Calculated properties

AlN(0001) with 75% of the surface Al atoms bearing NH<sub>2</sub> and 25% bearing NH<sub>3</sub>, acetic acid adsorbed, surface cell area 1.00 nm², p = 10 Pa; transition-state theory on optB88-vdW//r²SCAN+rVV10 (remark: not checked against measurements; the polar slab has an unscreened field); log10(θ) at adsorption-desorption equilibrium for the intact molecule, 250 °C, reactions ignored: -6.9
amorphous WO3 with 4.1 OH per nm² (a model of tungsten's native oxide), MoO2Cl2 adsorbed on a full inhibitor layer of ethanol (bound by EtOH + OH* → C2H5O* + H2O; 3.4 per nm²), 1.46 nm² cell, gas at 10 Pa; transition-state theory on ωB97M-V//r²SCAN+rVV10 (remark: not checked against measurements; one patch of a glass that a learned potential made; with estimated vibrations); log10(θ) at adsorption-desorption equilibrium for the intact molecule, 400 °C, reactions ignored: -7.2
amorphous Al<sub>2</sub>O<sub>3</sub> surface bearing 7.2 OH groups per nm², tricarbonyl(cycloheptatriene)molybdenum adsorbed on a full inhibitor layer of bis(dimethylamino)dimethylsilane (bound by SiMe2(NMe2)2 + H* → SiC4H12N* + C2H7N; 1.8 per nm²), surface cell area 1.11 nm², p = 10 Pa; transition-state theory on optB88-vdW//r²SCAN+rVV10 (remark: not checked against measurements; one patch of a glass that a learned potential made; the slab has a lower form; with estimated vibrations); log10(θ) at adsorption-desorption equilibrium for the intact molecule, 250 °C, reactions ignored: -6.6
amorphous SiO<sub>2</sub> surface bearing 4.1 OH groups per nm², tricarbonyl(trimethylenemethane)ruthenium adsorbed on a full inhibitor layer of tris(dimethylamino)(methyl)silane (bound by SiMe(NMe2)3 + H* → SiC5H15N2* + C2H7N; 1.4 per nm²), less one molecule per cell,, surface cell area 1.45 nm², p = 10 Pa; transition-state theory on r²SCAN+rVV10 (remark: not checked against measurements; one patch of a glass that a learned potential made; the slab has a lower form; with estimated vibrations); log10(θ) at adsorption-desorption equilibrium for the intact molecule, 250 °C, reactions ignored: -6.8
W(110) (clean surface), tetrakis(dimethylamido)molybdenum adsorbed on a full inhibitor layer of butanethiol (bound by BuSH → C4H9* + S* + ½ H2; 2.7 per nm²), surface cell area 1.48 nm², p = 10 Pa; transition-state theory on rev-vdW-DF2//r²SCAN+rVV10 (remark: not checked against measurements; with estimated vibrations); log10(θ) at adsorption-desorption equilibrium for the intact molecule, 250 °C, reactions ignored: -7.1
amorphous HfO2 with 6.7 OH per nm², tetrakis(dimethylamido)hafnium adsorbed on a full inhibitor layer of bis(dimethylamino)dimethylsilane (bound by SiMe2(NMe2)2 + H* → SiC4H12N* + C2H7N; 1.7 per nm²), less one molecule per cell,, 1.19 nm² cell, gas at 10 Pa; transition-state theory on rev-vdW-DF2//r²SCAN+rVV10 (remark: not checked against measurements; one patch of a glass that a learned potential made; with estimated vibrations); log10(θ) at adsorption-desorption equilibrium for the intact molecule, 250 °C, reactions ignored: -4.3
amorphous InGaZnO<sub>4</sub> surface bearing 6.9 OH groups per nm², bis(ethylcyclopentadienyl)ruthenium adsorbed on a full inhibitor layer of butanethiol (bound by BuSH + OH* → C4H9S* + H2O; 5.2 per nm²), surface cell area 1.16 nm², p = 10 Pa; transition-state theory on optB88-vdW//r²SCAN+rVV10 (remark: not checked against measurements; one patch of a glass that a learned potential made; the slab has a lower form; with estimated vibrations); log10(θ) at adsorption-desorption equilibrium for the intact molecule, 250 °C, reactions ignored: -5.8
Ru(0001) (clean surface), tetrakis(dimethylamido)zirconium adsorbed, surface cell area 1.01 nm², p = 10 Pa; transition-state theory on r²SCAN+rVV10 (remark: crowded by its periodic images); log10(θ) at adsorption-desorption equilibrium for the intact molecule, 250 °C, reactions ignored: 0.0
OH-covered Cu<sub>2</sub>O(100) (5.6 bridging OH per nm²), a model for native Cu oxide, tetrakis(dimethylamido)hafnium adsorbed on a full inhibitor layer of ethanol (bound by EtOH + OH* → C2H5O* + H2O; 5.6 per nm²), less one molecule per cell,, surface cell area 1.43 nm², p = 10 Pa; transition-state theory on HSE06-D3(BJ)//r²SCAN+rVV10 (remark: not checked against measurements; with estimated vibrations); log10(θ) at adsorption-desorption equilibrium for the intact molecule, 250 °C, reactions ignored: -9.1
clean C54-TiSi<sub>2</sub>(001), bis(cyclopentadienyl)dimethylhafnium adsorbed, surface cell area 1.57 nm², p = 10 Pa; transition-state theory on r²SCAN+rVV10 (remark: not checked against measurements; a lower, reacted state exists; the slab has a lower form); log10(θ) at adsorption-desorption equilibrium for the intact molecule, 250 °C, reactions ignored: -0.7
bare TiN(100) slab, MoO2Cl2 adsorbed on a full inhibitor layer of trimethoxy(phenyl)silane (bound by SiPh(OMe)3 → SiC8H11O2* + CH3O*; 1.1 per nm²), surface cell area 1.78 nm², p = 10 Pa; transition-state theory on optB88-vdW//r²SCAN+rVV10 (remark: not checked against measurements; its electronic state is in doubt; with estimated vibrations); log10(θ) at adsorption-desorption equilibrium for the intact molecule, 400 °C, reactions ignored: 0.0
NH<sub>2</sub>/OH/NH-terminated amorphous Si<sub>2</sub>N<sub>2</sub>O (1.7, 3.4 and 3.4 groups/nm², respectively), tricarbonyl(trimethylenemethane)ruthenium adsorbed, surface cell area 1.18 nm², p = 10 Pa; transition-state theory on optB88-vdW//r²SCAN+rVV10 (remark: not checked against measurements; one patch of a glass that a learned potential made; the slab has a lower form); log10(θ) at adsorption-desorption equilibrium for the intact molecule, 250 °C, reactions ignored: -5.8
Mo(110) (clean surface), Mo(CO)6 adsorbed on a full inhibitor layer of butyl(dimethylamino)dimethylsilane (bound by SiMe2(nBu)(NMe2) → SiC8H20N* + ½ H2; 2.0 per nm²), less one molecule per cell,, surface cell area 1.54 nm², p = 10 Pa; transition-state theory on optB88-vdW//r²SCAN+rVV10 (remark: not checked against measurements; with estimated vibrations); log10(θ) at adsorption-desorption equilibrium for the intact molecule, 250 °C, reactions ignored: -9.2
OH- and NH-terminated β-Si<sub>3</sub>N<sub>4</sub>(0001) (6.0 OH/nm², 6.0 NH/nm²), (cyclopentadienyl)trimethoxohafnium adsorbed, surface cell area 1.50 nm², p = 10 Pa; transition-state theory on r²SCAN+rVV10 (remark: not checked against measurements; the slab has a lower form); log10(θ) at adsorption-desorption equilibrium for the intact molecule, 250 °C, reactions ignored: -6.2
OH-covered wurtzite CoO(0001) (5.7 bridging OH/nm²) as a model for the native oxide on Co, MoCl5 adsorbed on a full inhibitor layer of acetic acid (bound by AcOH + OH* → C2H3O2* + H2O; 5.7 per nm²), less one molecule per cell,, surface cell area 1.40 nm², p = 10 Pa; transition-state theory on rev-vdW-DF2//r²SCAN+rVV10 (remark: not checked against measurements; it binds more strongly between the inhibitors; this method nearly closes the oxide's gap; with estimated vibrations); log10(θ) at adsorption-desorption equilibrium for the intact molecule, 400 °C, reactions ignored: -4.7
Cu(111) (clean surface), HfI4 adsorbed, surface cell area 0.88 nm², p = 10 Pa; transition-state theory on r²SCAN+rVV10; log10(θ) at adsorption-desorption equilibrium for the intact molecule, 250 °C, reactions ignored: 0.0